Calculated properties

| formula | method | remark | result |
|---|---|---|---|
| LaSe(100)/Ba2HfS4(001) junction | r2SCAN+rVV10 | this method failed a lab check: work of separation | work of separation 0.72 J/m² |
| Be(0001) coating on RuSi(110) | r2SCAN+rVV10 | this method failed its lab check | work of separation 3.08 J/m²; work of adhesion (at most twice the metal's surface energy) 3.08 J/m²; contact angle 57 degrees |
| AlGaAs2(112) [zincblende (110)] contacted by HfGe2(021) | r2SCAN+rVV10 with HSE06 band edges | this method failed a lab check: a barrier's change between two metals on one substrate | electron barrier 0.78 eV; hole barrier 0.97 eV |
| KNbO3/LaAlxY1−xO3 (x = 0.5) heterojunction, coherently strained to (001)-oriented SrTiO3 | a dielectric-dependent hybrid + SOC | - | hole barrier from the first layer into the second 0.073 eV; computed first layer's gap 2.983 eV; computed second layer's gap 6.823 eV |
| MgO(100)/Ba2In2O5(100) junction | r2SCAN+rVV10 | - | shortest distance across 1.96 Å |
| ZrGeO4(001) contacted by Fe2B(001) | r2SCAN+rVV10 with HSE06 band edges | this method failed a lab check: a barrier's change between two metals on one substrate | electron barrier 1.94 eV; hole barrier 3.88 eV |
| ML PtTe2/Sb(0001) | r2SCAN+rVV10 | - | unrelaxed work of separation 0.310 J/m²; spacing 3.18 Å; work function of the contact 4.356 eV; change of vacuum level on adding the sheet -0.050 eV |
| YNi2(100)/Sr3SiO5(100) junction | r2SCAN+rVV10 | this method failed a lab check: work of separation | work of separation 1.68 J/m² |
| Pb2ZrTiO6(110) [perovskite (100)]/Li3TaO4(001) junction | r2SCAN+rVV10 | - | work of separation 2.40 J/m²; shortest distance across 2.00 Å; interface dipole -0.69 eV |
| K(100)/SrSb2O6(10-12) junction | r2SCAN+rVV10 | - | shortest distance across 2.49 Å; interface dipole -1.76 eV |
| Ag(111)/ScRh3(111) junction | r2SCAN+rVV10 | - | work of separation 2.98 J/m²; shortest distance across 2.81 Å; contact potential 0.39 eV |
| GeS2(001)/NaH(100) junction | r2SCAN+rVV10 | - | work of separation 0.20 J/m²; shortest distance across 2.86 Å; interface dipole 0.20 eV |
| CuZn(110) coating on AlF3(01−12) | r2SCAN+rVV10 | this method failed a lab check: a work of adhesion's change between two substrates | work of separation 0.34 J/m²; work of adhesion (at most twice the metal's surface energy) 0.34 J/m²; contact angle 142 degrees |
| crystalline MoScC2/a-Al2O3, interfacial oxygen 4.5 nm⁻² | r²SCAN | a learned potential made the glass | work function of the parted electrode 4.710 eV |
| tetragonal HfO2(100)/cubic ZnS(100) junction | r2SCAN+rVV10 | - | work of separation 1.16 J/m²; shortest distance across 1.96 Å; interface dipole -0.89 eV |
| Ti3B4(001)/KI(100) junction | r2SCAN+rVV10 | this method failed a lab check: work of separation | work of separation 0.33 J/m² |